Q: What does SCAN give for Mg₂Ti₄CN in P-3m1 (-2% uniaxial strain along [0001])?
A: The calculated E_gap is 0.00 eV.

Q: What does WC give for Cd₃LaZr₂ in P4/mmm (on the lattice of Mg3LaZr2)?
A: The calculated E_gap is 0.00 eV.

Q: What does MS-PBEl give for L12-ordered CoPt₃ (-0.5% uniaxial strain along [001])?
A: The calculated E_gap is 0.00 eV.

Task: estimate the HSE06+D3 result for C₁₆H₄Cl₄N₄ in P-1 (at 0.5 GPa).
Answer: calculated E_gap 2.33 eV

Q: What does GW (G₀W₀@HSE06) give for Ca₃YNP₂ in Immm?
A: The calculated E_gap is 1.71 eV.

Q: What does HSE give for HfPtAu₇ in Imm2?
A: The calculated E_gap is 0.00 eV.

Q: What does HSE give for Ta₂TiNb₁₂ in I4/m (-2.25% uniaxial strain along [001], other dimensions held)?
A: The calculated E_gap is 0.00 eV.

Task: estimate the r²SCAN result for Cd5SnS5Se in Cm.
Answer: calculated E_gap 1.53 eV